Computed values

Formula & Space group & Case & Functional & Remark & O 1s binding energy shift with respect to the corresponding site in the pristine bulk [eV] & ΔE$_{B}$(O 1s) relative to the perfect-crystal O site average [eV] & Initial-state contribution to the O 1s core-level shift relative to the same site in the perfect crystal [eV] & Final-state contribution to the O 1s core-level shift relative to the same site in the perfect crystal [eV] \\
\hline
InGaZnO$_{4}$ (IGZO) & P2/m & zinc-site vacancy, Ga and Zn ordered in rows, charge -2, atom: O with 2 Ga at 1.83 to 1.96 Å and 1 Zn at 1.91 Å, 2.1 Å from the defect & r²SCAN ΔSCF & such values missed their lab check & -1.34 & -1.26 & -1.43 & 0.09 \\